Crystal, Case, Theory, Remark, Hf 4f7/2 core-level shift with respect to the substrate line [eV]
fluorinated m-HfO₂(1̄11) at a coverage of 18.3 F atoms nm⁻², "surface Hf atom (bonded to 3 F and 4 O, and to O of the adsorbate; 2.7 Å below the adsorbate-free surface's top heavy atom) beside adsorbed atomic O, surface coverage 0.76 nm⁻²", HSE06 ΔSCF on r2SCAN+rVV10 geometries, "its lab check passed, but had no case like this; the surface is metastable, as it has a lower form; a bond of the surface opens; less sure for a transition metal in a compound", 0.86